O₄VW in No. 31, (010) facet, slab thickness = 9.4 Å by HSE => density of states N(E) averaged over approximately E_F ± 0.2 eV 0.248 states/eV per atom, spin polarization P close to the Fermi level 67.92 %, max. atomic spin moment m_s 1.578 Bohr magnetons
GeIr in No. 62, (110) facet, slab thickness = 9.0 Å by GGA-PBEsol => density of states N(E) averaged over approximately E_F ± 0.2 eV 0.491 states/eV per atom